Simulation summary

r2SCAN meta-GGA predicts that a (100)-oriented orthorhombic YNbN₂ surface (Pnma) (slab thickness = 5.6 Å) has an average distance from each atom to its closest neighbor of 2.008 Å, a geometric slab thickness excluding atomic radii of 4.341 Å and a minimum atomic pair distance r_min of 1.828 Å. r2SCAN meta-GGA gives a (010)-oriented monoclinic Pd₅Zn₆ surface (C2/m) (slab thickness = 12.8 Å) an average distance from each atom to its closest neighbor of 2.556 Å, a geometric slab thickness excluding atomic radii of 10.74 Å and a minimum atomic pair distance r_min of 2.528 Å. DFT (PBEsol) predicts that a (10-11)-oriented rhombohedral TaNb₆Co₆ surface (R-3m) (slab thickness = 4.2 Å) has an average distance from each atom to its closest neighbor of 2.449 Å, a geometric slab thickness excluding atomic radii of 3.381 Å and a minimum atomic pair distance r_min of 2.363 Å. r2SCAN meta-GGA gives a (100)-oriented orthorhombic Ta₂Ge surface (Pnma) (slab thickness = 13.6 Å) an average distance from each atom to its closest neighbor of 2.608 Å, a geometric slab thickness excluding atomic radii of 12.29 Å and a minimum atomic pair distance r_min of 2.521 Å. r2SCAN meta-GGA gives a (11-20)-oriented trigonal CoPtNi₂Si₅ surface (P3m1) (slab thickness = 3.7 Å) an average distance from each atom to its closest neighbor of 2.253 Å, a geometric slab thickness excluding atomic radii of 2.855 Å and a minimum atomic pair distance r_min of 2.211 Å. r2SCAN meta-GGA predicts that the (001) surface of TaNi6Cu5 (P2/m) (12.2 Å film) has an average distance from each atom to its closest neighbor of 2.452 Å, a geometric slab thickness excluding atomic radii of 10.36 Å and a minimum atomic pair distance r_min of 2.435 Å. r2SCAN meta-GGA gives a (010)-oriented orthorhombic Sc₂PtPdGa₄ surface (Amm2) (slab thickness = 4.2 Å) an average distance from each atom to its closest neighbor of 2.581 Å, a geometric slab thickness excluding atomic radii of 2.574 Å and a minimum atomic pair distance r_min of 2.508 Å. r2SCAN meta-GGA gives a (11-20)-oriented rhombohedral KNaHg₂Br₆ surface (R-3) (slab thickness = 3.6 Å) an average distance from each atom to its closest neighbor of 2.623 Å, a geometric slab thickness excluding atomic radii of 2.629 Å and a minimum atomic pair distance r_min of 2.465 Å.